{"compound": "amorphous ternary oxide containing gallium and zinc in a mole ratio of 2 to 1", "system": "Ga atom (bonded to 4 O; 2.36 Å from the defect) at interstitial H (charge -1; as a hydroxyl; nearest metals Ga at 2.4 Å, Ga at 2.6 Å, Ga at 2.9 Å, Zn at 3.0 Å and Ga at 3.1 Å)", "method": "r²SCAN", "remark": "not checked against measurements; a learned potential made the glass; metals trap two of the electrons; without the cell's charged background, about 0.2 eV higher per unit of positive charge; with the core hole its sign may differ", "initial-state Ga 1s binding-energy shift (relative to its element's mean in the defect-free film) [eV]": 0.43, "initial-state Ga 1s binding-energy shift (relative to the same atom without the defect) [eV]": 0.12}
{"compound": "Ga2O3 in the amorphous phase", "system": "Ga atom (bonded to 4 O; to 5 O without the defect; 2.38 Å from the defect) at an O vacancy (charge +2; the missing O was bonded to 3 Ga; nearest metals Ga at 1.9 Å, Ga at 2.4 Å, Ga at 2.7 Å, Ga at 3.0 Å and Ga at 3.2 Å)", "method": "r²SCAN", "remark": "not checked against measurements; a learned potential made the glass; without the cell's charged background, about 0.2 eV higher per unit of positive charge; with the core hole its sign may differ", "initial-state Ga 1s binding-energy shift (relative to its element's mean in the defect-free film) [eV]": 0.40, "initial-state Ga 1s binding-energy shift (relative to the same atom without the defect) [eV]": 0.37}